Simulation summary

clean AlSb(110), neutral N atom on Sb's site, 1.61 nm² cell
functional: RPBE//r2SCAN+rVV10
remark: r2SCAN+rVV10 missed its lab check
E_seg (layer 6 → top layer), negative if favorable: -0.82 eV
6th-to-2nd-layer segregation energy, negative when segregation is favoured: -0.60 eV
subsurface segregation energy from layer 6 to layer 3, negative if favored: 0.06 eV
segregation energy from the sixth to the fourth atomic layer, negative if favourable: -0.10 eV

Cu(acac)2 adsorbed on Al-terminated θ-CuAl2(001) precovered with 2.7 CH3CH(CH2)CH3 per nm², 1.83 nm² cell, acac: acetylacetonate
functional: RPBE//rev-vdW-DF2
remark: the same calculation in rev-vdW-DF2 missed its lab check on clean surfaces; the surface itself rearranges; the layer rearranges into a higher form than its reference, and a lower one may exist; it may split as it lands; the search may have missed a lower arrangement of the layer
Ead (negative = bound): -0.36 eV

the reaction Al(Me-amd)(C2H5)2* → Al(Me-amd)(C2H5)* + C2H5* on Al-terminated NiAl(100), Me-amd: N,N'-dimethylacetamidinate
functional: rev-vdW-DF2
remark: this method puts whole depositions too far uphill; a bond is so stretched that an adsorbate may be little more than its pieces
energy of reaction with all species adsorbed separately: -0.61 eV

ordered Hf0.5Zr0.5O2 (Pc, monoclinic), defect pair of lanthanum replacing zirconium and scandium replacing hafnium, polar orthorhombic phase, Hf and Zr in alternate (001) planes, charge 0, atom: Sc with 7 O at 2.01 to 2.31 Å, part of the defect
functional: HSE06 ΔSCF on r2SCAN geometries
remark: such values missed their lab check, which had only other elements
ΔEB(Sc 2p) relative to Sc_Hf (q = -1): 0.12 eV

hydroxylated α-Al2O3(0001), with 15.3 bridging OH per nm², band of the symmetric C-H stretch of CH2 bonded to two C (one mode per cell) at the reacting site after the step O-H* + Si(nPr)Cl3 → O-Si(nPr)Cl2* + HCl, 1.4 nm² cell
functional: rev-vdW-DF2
remark: such values missed their lab check in r2SCAN+rVV10; the product may have lower forms
harm. freq.: 2944 cm-1

aluminum and gadolinium co-doped monoclinic HfO2 (P21/c) on 6.25% and 6.25% of cation sites respectively, with 3.12% of O sites vacant for charge compensation, fully relaxed, single Hf28Al2Gd2O62 SQS
functional: HSE06
remark: not checked against measurements
mean electronic dielectric constant: 4.12

one adsorbed Na atom on an Ir(111) substrate
functional: r2SCAN+rVV10
distance to the closest Ir atom at the transition state for the easiest surface hop: 2.92 Å
zTS − z_top(clean) for the lowest-barrier hop: 2.58 Å
Bader charge at the transition state for the most favourable hop: 0.87 e
magnitude of the adatom's Hirshfeld spin moment at the transition state of the lowest-barrier hop: 0.00 μB

reactant complex of the gas-phase ligand exchange YCp3 + Al(CH3)3 → Y(CH3)Cp2 + Al(CH3)2Cp, spin-zero state
functional: r2SCAN-D4//ωB97X-D3(BJ)
remark: not checked against measurements
H − H(separated reactants) at 298 K: -43.0 kJ mol⁻¹

wurtzite GaN (P63mc), B on Ga's site next to Li on Ga's site, net spin 1 μB at charge +1 and 0 μB at charge 0, in a metastable form at charge 0
functional: HISS
remark: the same atoms are lower as another defect; such values missed their lab check
Eem for electron capture at q = +1 (vertical, if radiative): 0.82 eV
E_abs for electron photoemission to the conduction band from q = 0 (vertical): 3.40 eV
vertical emission energy for radiative hole capture at charge state 0: 0.66 eV
vertical absorption energy for exciting a valence band electron to the defect at charge +1: 3.23 eV

amorphous In-Ga oxide (In:Ga = 2:1), O atom (bonded to 4 In at 2.12 to 2.25 Å), defect-free, quenched sample 3
functional: r²SCAN
remark: such values missed their lab check; a learned potential made the glass; the sign means little, as η is near 1
oxygen-17 quadrupolar coupling C_Q: 2.70 MHz
asymmetry ηQ of the quadrupole coupling tensor: 0.95

a-In-Ga-O (cation ratio In:Ga = 1:5), O atom (bonded to 1 In and 2 Ga; 3.69 Å from the defect) at interstitial H (charge -1; as a hydroxyl; nearest metals Ga at 2.5 Å, Ga at 2.5 Å, Ga at 2.6 Å, Ga at 2.6 Å and Ga at 2.9 Å)
functional: r²SCAN
remark: such values missed their lab check; a learned potential made the glass; metals trap two of the electrons, and in HSE06 such forms are almost never as stable as charge +1; includes a lasting rearrangement of the glass
oxygen-17 quadrupolar coupling C_Q: 5.43 MHz
asymmetry ηQ of the quadrupole coupling tensor: 0.70

the gas-phase protolysis SiH2I2 + CH3SH → SiHI2SCH3 + H2
functional: ωB97M-V//ωB97X-D3(BJ)
remark: this method missed its lab check on activation energies
activation enthalpy at 298 K relative to the separated reactants on the singlet surface: 171.0 kJ mol⁻¹

gaseous IrBr, name: iridium monobromide
functional: G0W0@ωB97X-D3(BJ)//ωB97X-D3(BJ)
remark: not checked against measurements
binding energy of occupied level 1 counted down from the HOMO, degenerate levels counted once: 8.5 eV
binding energy of occupied level 2 counted down from the HOMO, degenerate levels counted once: 8.6 eV
binding energy of occupied level 3 counted down from the HOMO, degenerate levels counted once: 9.1 eV
binding energy of occupied level 4 counted down from the HOMO, degenerate levels counted once: 9.2 eV
binding energy of occupied level 5 counted down from the HOMO, degenerate levels counted once: 9.6 eV
binding energy of occupied level 6 counted down from the HOMO, degenerate levels counted once: 9.6 eV

amorphous In-Ga-Zn oxide (In:Ga:Zn = 1:1:4), O atom (bonded to 4 Zn at 1.91 to 2.06 Å), defect-free, quenched sample 6
functional: HSE06 on r2SCAN geometries
remark: such values missed their lab check; a learned potential made the glass
oxygen-17 quadrupolar coupling C_Q: 1.83 MHz

the gas-phase abstraction Ga(CH3)3 + NH2 → Ga(CH2)(CH3)2 + NH3
functional: r2SCAN-D4//ωB97X-D3(BJ)
remark: the same calculation in ωB97M-V missed its lab check on activation energies
doublet TS enthalpy relative to isolated reactants (T = 298 K): -8.5 kJ mol⁻¹

reaction Ru(cymene)(tmm)* → Ru(tmm)* + cymene* on Ru(0001) precovered with 7.5 NH per nm², 1.59 nm² cell, cymene: p-cymene, tmm: trimethylenemethane
functional: optB88-vdW//rev-vdW-DF2
remark: the same calculation in rev-vdW-DF2 missed its lab check on clean surfaces' barriers; the layer has a lower arrangement that the search missed; the path may rise further; only an estimate, as no saddle converged
activation energy from the adsorbed reactant: 0.75 eV
apparent activation energy relative to the gas-phase reactant: -0.46 eV

(110)-oriented Si with an otherwise H-saturated surface, reaction SnH3* + H* → SnH2* + H2(g) (elimination from an adsorbed fragment; the group's H leaves with the other site's H) at two bonded surface atoms (Ge-SnH3 and Ge-H), in-plane supercell area of 1.25 nm²
functional: r2SCAN+rVV10
remark: the path's product lies well above the lowest
difference in surface-normal dipole per cell, reacted surface without any gaseous product minus the step's starting surface (positive towards the vacuum): 0.18 e Å

wurtzite AlN (P63mc, hexagonal), interstitial ruthenium atom, direction-averaged, q = +2, n_def = 1e20 cm⁻³, carrier-phonon scattering not included
functional: r2SCAN + T-matrix and Boltzmann transport
remark: this method missed its lab check on dopants that give free carriers; the defect's scattering is probably a little low
lattice thermal conductivity κL at 300 K with the defect modeled as a massless force-constant perturbation: 189 W/(m K)

normal Si-Si bond with 2 extra H atoms near the interface of SiO2 on the (001) face of Si0.75Ge0.25 strained to Si, z = 1.6 Å into Si0.75Ge0.25, with z = 0 at interface 1
functional: HSE06
remark: one site in one model; one charge is only metastable; the defect moves or rebonds away from this site; includes a wider rearrangement of the stack; its depth differs with its charge; this method missed its lab check
Et − Ev (+1/0), Si0.75Ge0.25: -0.67 eV

polar orthorhombic (Pca21) ZrO2 with Sr on 6.25% of the cation sites and compensating vacancies on 3.12% of the O sites, clamped to the polar phase's (001) plane at +2% biaxial strain, in its own lowest orientation, one quasi-random Zr30Sr2O62 cell
functional: r2SCAN+rVV10
remark: not checked against measurements
minimum pseudocubic lattice parameter: 5.018 Å
intermediate pseudocubic lattice parameter: 5.168 Å
largest pseudocubic lattice parameter: 5.399 Å

stibnite Sb2S3 (Pnma, orthorhombic), boron replacing antimony, 4c Wyckoff site, 6 S neighbors, mean distance 2.84 Å
functional: r2SCAN+rVV10 with HSE06 band edges
remark: a lower state may be missing
charge-state transition level (0/-2) referenced to the VBM: 1.45 eV
charge-state transition level (0/-2) under the CBM: 0.38 eV

SiH2Cl2 on Si-terminated TaSi2(10-12) with 3.9 preadsorbed N(CH3)2 per nm², in-plane cell area 1.53 nm²
functional: rev-vdW-DF2
remark: this method missed its lab check on clean surfaces; an adsorbed state may be short-lived; it may split as it lands
Ead (negative = bound): -0.36 eV

Hf impurity at the bcc-Mo Σ19(116)[1-10] STGB, site of lowest segregation energy, one solute atom per 0.61 nm²
functional: r²SCAN
distance from the Hf solute to the nearest Mo atom: 2.74 Å
Bader partial charge of the Hf impurity atom: 1.47 e
Voronoi cell volume of the Hf solute: 20.7 Å3

cubic GaP, antisite phosphorus on the gallium sublattice, charge -1, spin 1/2, about C3v symmetry, nucleus: Ga with 4 P at 2.35 to 2.37 Å, 3.11 Å from the atom with the most spin, mean of 3 alike
functional: HSE06
remark: the isotropic part lacks core polarization
gallium-69 hyperfine parameter along the principal axis of weakest coupling: -18.8 MHz
intermediate-magnitude principal value of the ⁶⁹Ga hyperfine tensor: -20.9 MHz
principal value of A(⁶⁹Ga) with the greatest magnitude: -24.9 MHz